| Compound | System | Functional | Remark | Result |
|---|---|---|---|---|
| corundum (Al2O3) | Au_i, charge +1, atom: O with 3 Al at 1.77 to 1.87 Å, 1 Au at 2.03 Å and 1 O at 2.29 Å, 2.0 Å from the defect | HSE06 ΔSCF on r²SCAN geometries | such values missed their lab check | core-level O 1s binding-energy shift (relative to the perfect crystal) -0.40 eV |
| amorphous InGaZnO4 generated with a cooling rate of 270 K/ps | O atom (neighbours Ga at 1.90 Å (which has 5 O), Zn at 1.98 Å (4 O), Zn at 2.05 Å (4 O), In at 2.19 Å (5 O)), undefected host, quenched structure no. 1 | HSE06 ΔSCF on r²SCAN geometries | not checked against measurements; a learned potential made the glass | core-level O 1s binding-energy shift (relative to its element's mean in the defect-free film) 0.01 eV |
| a-Ga-Zn-O (cation ratio Ga:Zn = 2:1) | O atom (of a hydroxyl; neighbours Ga at 1.92 Å (which has 4 O), Zn at 2.01 Å (4 O), Zn at 2.18 Å (4 O); H at 0.985 Å; 0.98 Å from the defect) at interstitial H (charge +1; as a hydroxyl; nearest metals Ga at 2.4 Å, Zn at 2.5 Å, Ga at 2.7 Å, Ga at 2.8 Å and Zn at 2.8 Å) | r²SCAN ΔSCF | a learned potential made the glass; without the cell's charged background, about 0.2 eV higher per unit of positive charge | core-level O 1s binding-energy shift (relative to its element's mean in the defect-free film) 1.76 eV |
| a-SiO2 (4.1 OH/nm²) | O atom (in H3OSi; bonded to H and Si; accepting an H bond from O, donating an H bond to O) of the adsorbed product of the step O-SiH2I* + H2O → O-SiH2(OH)* + HI (earlier: SiH2I2 binds at O-H and loses I as HI), θ = 0.69 nm⁻² | HSE06 ΔSCF on r²SCAN+rVV10 geometries | not checked against measurements; one small patch, and a learned potential made the glass; the surface is metastable, as it has a lower form; the product may have lower forms | core-level O 1s binding-energy shift (relative to O bonded to 2 H in gaseous H2O) -1.56 eV |
| HfO2/SiO2/Si(110) | mean line of the regular O atoms inside the amorphous HfO2 in a stack | PBEsol ΔSCF on HSE06 geometries | one small model of the interface; includes this model's interface dipole | core-level O 1s binding-energy shift (relative to the mean line inside the amorphous SiO2 on the channel's upper face) -1.64 eV |
| Ru(0001)-p(2×2)-O (θ = 1/4, hcp sites) | O atom (bonded to H and C, and to Ru of the surface; donating an H bond to O) of intact adsorbed iPrOH, θ = 0.99 nm⁻² | RPBE ΔSCF on r²SCAN+rVV10 geometries | not checked against measurements | core-level O 1s binding-energy shift (relative to O bonded to H and C in gaseous iPrOH, after adding the adsorbate-free surface's work function) -0.48 eV |
| amorphous SiO2/monolayer MoS2 stack | O atom (bonded to 2 Si at 1.62 to 1.63 Å with an angle of 133°; 7.9 Å into the amorphous SiO2 from the interface) in a stack | HSE06 ΔSCF on HSE06+D3(BJ) geometries | atoms' shifts narrowly missed their lab check; one small model of the interface | core-level O 1s binding-energy shift (relative to the mean line inside the amorphous SiO2) -0.01 eV |
| m-HfO2 | W_Hf–Vac_Hf, charge -2, atom: O with 1 W at 1.77 Å and 1 Hf at 2.13 Å, 1.8 Å from the defect | r²SCAN ΔSCF | such values missed their lab check | core-level O 1s binding-energy shift (relative to the same site in the perfect crystal) 0.41 eV; core-level O 1s binding-energy shift (relative to the mean over O's sites in the perfect crystal) 0.17 eV; initial-state part of the O 1s shift (relative to the same site in the perfect crystal) 0.91 eV; final-state (screening) part of the O 1s shift (relative to the same site in the perfect crystal) -0.50 eV |